Computed values

Task: estimate the HSE06 ΔSCF on r²SCAN+rVV10 geometries result for a Sn atom (in C6H20HfN3O3Sn; bonded to 3 O and N, and to 2 O of the surface) of the adsorbed product of the step Sn-O-H* + Hf(NMe2)4 → Sn-O-Hf(NMe2)3* + HNMe2 (earlier: SnCl4 binds at O-H and loses Cl as HCl, then H2O replaces the grafted group's Cl with OH, releasing HCl (three times)) on α-cristobalite SiO<sub>2</sub>(101) surface with 4.9 single silanol groups per nm² (0.61 nm⁻² coverage) (remark: its lab check passed, but had no case like this; its calibration, in a metal, may not carry over; the product may have lower forms; less sure, as electrons probably drifted into a level that the hole pulls down).
Answer: Sn 3d5/2 core-level binding energy (CLBE, from the surface's pre-adsorption vacuum level, aligned to one measured peak) 493.03 eV